Computed values

| crystal | symmetry | system | method | remark | result |
|---|---|---|---|---|---|
| clausthalite (PbSe) | - | palladium substituting for lead (Pd_Pb), substitution level 1/16 | r2SCAN | - | lattice parameter a 6.129 Å; average nearest-neighbor distance at the 6-coordinate dopant site 2.822 Å; relative change in volume per atom -2.338 % |
| ZnGaAlSe3Te | P1, #1 | arsenic substituting for tellurium (As_Te), substitution level 1/5 | HSE06 | - | lattice parameter a 5.688 Å; b lattice parameter 5.714 Å; cell parameter along the c axis 6.776 Å; average nearest-neighbor distance at the 3-coordinate dopant site 2.452 Å; relative change in volume per atom -0.763 % |
| Sn2Ge3Si7 | Pm, #6 | - | r2SCAN | - | lattice parameter a 5.691 Å; b lattice parameter 4.017 Å; cell parameter along the c axis 12.04 Å |
| SrZnO2 | Pna2_1, #33 | hydrogen substituting for oxygen (H_O) (site 1 of 2), substitution level 1/16 | r2SCAN | doubtful: the cells may differ in a second way, such as a distortion that only some of them made, so their differences needn't come from the stated change | lattice parameter a 6.452 Å; b lattice parameter 6.718 Å; cell parameter along the c axis 5.605 Å; average nearest-neighbor distance at the 2-coordinate dopant site 1.828 Å; relative change in volume per atom -3.922 % |
| HfTa3C2 | P-3m1, #164 | niobium substituting for hafnium (Nb_Hf), substitution level 1/6 | r2SCAN | - | lattice parameter a 6.281 Å; cell parameter along the c axis 5.014 Å; average nearest-neighbor distance at the 3-coordinate dopant site 2.215 Å; relative change in volume per atom -0.634 % |
| SnGe5Te6 | Cm, #8 | - | r2SCAN | - | lattice parameter a 7.849 Å; b lattice parameter 4.234 Å; cell parameter along the c axis 20.92 Å |
| Sc5Sb3S | P6_3/mcm, #193 | - | r2SCAN | - | lattice parameter a 8.456 Å; cell parameter along the c axis 6.188 Å |
| BaAg2SiS3Se | Cm, #8 | bromine substituting for selenium (Br_Se), substitution level 1/4 | r2SCAN | - | lattice parameter a 8.096 Å; b lattice parameter 9.732 Å; cell parameter along the c axis 6.303 Å; average nearest-neighbor distance at the doped site 2.413 Å; relative change in volume per atom 1.337 % |
| D024 TiPt3 | P63/mmc | Mo substituting for Ti (site 1 of 2), 1 in 8 | r2SCAN | - | lattice parameter a 5.544 Å; cell parameter along the c axis 9.073 Å; average nearest-neighbor distance at the 12-coordinate dopant site 2.774 Å; relative change in volume per atom 0.154 % |
| Hf3Ta2S3Se7 | P3m1, #156 | fluorine substituting for sulfur (F_S) (site 2 of 3), substitution level 1/9 | r2SCAN+D3(BJ) | - | lattice parameter a 3.595 Å; cell parameter along the c axis 30.60 Å; average nearest-neighbor distance at the 3-coordinate dopant site 2.317 Å; relative change in volume per atom -0.821 % |
| CoAsO4 | C2/m, #12 | - | HSE06+D3 | - | lattice parameter a 10.38 Å; b lattice parameter 2.813 Å; cell parameter along the c axis 4.826 Å; D_calc 5.240 g/cm³; mean nearest-neighbor separation 1.837 Å; cell angle beta (conventional cell) 117.1 ° |
| CaAg2GeS4 | I222, #23 | - | HSE06 | - | lattice parameter a 6.800 Å; b lattice parameter 7.358 Å; cell parameter along the c axis 7.143 Å; D_calc 4.244 g/cm³; mean nearest-neighbor separation 2.367 Å; mean bond length at the Ca site for 8-fold coordination 3.182 Å |
| SrH12O6Cl2 | P321, #150 | tellurium substituting for chlorine (Te_Cl), substitution level 1/4 | HSE06 | - | lattice parameter a 8.226 Å; average nearest-neighbor distance at the 6-coordinate dopant site 2.529 Å; relative change in volume per atom 6.087 % |
| In4PAsSb2 | P-4m2, #115 | lead substituting for indium (Pb_In) (next to 2 P and 2 Sb), substitution level 1/16 | r2SCAN | - | lattice parameter a 4.466 Å; cell parameter along the c axis 12.60 Å; average nearest-neighbor distance at the 4-coordinate dopant site 2.847 Å; relative change in volume per atom 1.247 % |
| In3AlN2As2 | Cm, #8 | - | r2SCAN | - | lattice parameter a 14.33 Å; b lattice parameter 3.679 Å; cell parameter along the c axis 6.709 Å |
| Ge2S3Se | Cm, #8 | iodine substituting for selenium (I_Se), 16.7% I-doped | r2SCAN+D3(BJ) | - | lattice parameter a 10.75 Å; b lattice parameter 5.952 Å; cell parameter along the c axis 6.094 Å; average nearest-neighbor distance at the 2-coordinate dopant site 2.742 Å; relative change in volume per atom 2.050 % |
| Li2YScSe4 | P2/m, #10 | lead substituting for scandium (Pb_Sc), substitution level 1/4 | r2SCAN | - | lattice parameter a 6.872 Å; b lattice parameter 3.995 Å; cell parameter along the c axis 6.922 Å; average nearest-neighbor distance at the 6-coordinate dopant site 2.915 Å; relative change in volume per atom 2.023 % |
| Sc4IrNiCu2 | R-3m | Pt substituting for Ni, 1 in 4 | r2SCAN | - | lattice parameter a 4.548 Å; cell parameter along the c axis 22.29 Å; average nearest-neighbor distance at the 8-coordinate dopant site 2.814 Å; relative change in volume per atom 0.813 % |
| CsAg3Br6 | P1 | - | r2SCAN | - | lattice parameter a 7.258 Å; b lattice parameter 7.334 Å; cell parameter along the c axis 7.713 Å |
| FeGa4Al | I4/mcm, #140 | cadmium substituting for aluminum (Cd_Al), substitution level 1/4 | PBEsol | - | lattice parameter a 6.203 Å; cell parameter along the c axis 9.732 Å; average nearest-neighbor distance at the 2-coordinate dopant site 2.557 Å; relative change in volume per atom 2.263 % |
| Li2CaBr4 | C2/m, #12 | - | HSE06 | - | lattice parameter a 13.87 Å; b lattice parameter 4.312 Å; cell parameter along the c axis 7.089 Å |
| Zr3S5Te | - | phosphorus substituting for sulfur (P_S) (site 1 of 2) in a sheet, substitution level 1/20 | r2SCAN | - | lattice parameter a 6.469 Å; z_max − z_min of the atomic positions 3.409 Å; average nearest-neighbor distance at the 3-coordinate dopant site 2.541 Å; change in the in-plane area per atom -0.555 % |
| HfS3 | P2_1/m, #11 | gallium substituting for hafnium (Ga_Hf), substitution level 1/8 | r2SCAN+D3(BJ) | - | lattice parameter a 5.101 Å; b lattice parameter 3.615 Å; cell parameter along the c axis 9.048 Å; average nearest-neighbor distance at the 8-coordinate dopant site 2.747 Å; relative change in volume per atom 1.387 % |
| Ti4AlSb | C2/m, #12 | - | r2SCAN | - | lattice parameter a 9.530 Å; b lattice parameter 3.710 Å; cell parameter along the c axis 6.207 Å; D_calc 5.437 g/cm³; mean nearest-neighbor separation 2.821 Å; cell angle beta (conventional cell) 108.8 ° |
| La2Ir4InGa3 | P-4m2, #115 | ruthenium substituting for iridium (Ru_Ir) (site 1 of 3), 25% Ru-doped | r2SCAN | - | lattice parameter a 4.387 Å; cell parameter along the c axis 10.25 Å; average nearest-neighbor distance at the 4-coordinate dopant site 2.492 Å; relative change in volume per atom 0.376 % |
| Zr2NiGe2 | C2/m, #12 | - | r2SCAN | - | lattice parameter a 9.902 Å; b lattice parameter 3.956 Å; cell parameter along the c axis 9.700 Å |
| Tl2ZrCl4Br2 | C2/m, #12 | - | HSE06 | - | lattice parameter a 13.29 Å; b lattice parameter 7.251 Å; cell parameter along the c axis 7.607 Å |
| CaPd4In2Sn | R-3m, #166 | germanium substituting for tin (Ge_Sn), 25% Ge-doped | r2SCAN | - | lattice parameter a 4.695 Å; cell parameter along the c axis 23.06 Å; average nearest-neighbor distance at the 8-coordinate dopant site 2.665 Å; relative change in volume per atom -0.566 % |
| Sr2Ti3O8 | C2/m, #12 | indium substituting for titanium (In_Ti) (site 2 of 2), substitution level 1/6 | r2SCAN | - | lattice parameter a 11.89 Å; b lattice parameter 6.235 Å; cell parameter along the c axis 5.176 Å; average nearest-neighbor distance at the 6-coordinate dopant site 2.178 Å; relative change in volume per atom 3.614 % |
| SnPtS3Te | P3m1, #156 | nitrogen substituting for sulfur (N_S) (site 2 of 3), substitution level 1/12 | r2SCAN+rVV10 | - | lattice parameter a 3.649 Å; cell parameter along the c axis 11.52 Å; average nearest-neighbor distance at the 3-coordinate dopant site 2.182 Å; relative change in volume per atom -3.649 % |
| CdSnZn2Te4 | I-4, #82 | indium substituting for cadmium (In_Cd), substitution level 1/4 | r2SCAN | - | lattice parameter a 6.656 Å; cell parameter along the c axis 12.40 Å; average nearest-neighbor distance at the 4-coordinate dopant site 2.987 Å; relative change in volume per atom 0.878 % |
| Hg2Zn2SeTe3 | Pm, #6 | phosphorus substituting for selenium (P_Se) (site 1 of 2), substitution level 1/4 | r2SCAN | - | lattice parameter a 7.633 Å; b lattice parameter 4.328 Å; cell parameter along the c axis 14.70 Å; average nearest-neighbor distance at the 4-coordinate dopant site 2.405 Å; relative change in volume per atom -1.483 % |